When TaTi$_{3}$C$_{4}$ (C2/m) is calculated with revTPSS, the density of states within about 0.4 eV of the Fermi level is 0.225 states/eV per atom.